Calculated properties

Within r2SCAN+rVV10, the D03 Fe3Si(100)/rhombohedral NaYS2(10-14) interface is found to have a shortest interatomic distance across the interface of 2.45 Å and a dipole potential step across the interface of 0.647 eV. Within r2SCAN+rVV10, the cubic LaPd3(100)/skutterudite IrAs3(100) interface is found to have a shortest interatomic distance across the interface of 2.41 Å and a dipole potential step across the interface of -0.242 eV. P42/mnm RuO2(101) on I4/mmm Sr2ZnN2(110) was studied in r2SCAN+rVV10, where its shortest interatomic distance across the interface equals 2.18 Å and its dipole potential step across the interface equals 2.22 eV. Im-3m Li(110) on Fm-3m MgO(100) was studied in r2SCAN+rVV10, where its shortest interatomic distance across the interface equals 1.98 Å and its dipole potential step across the interface equals 1.91 eV.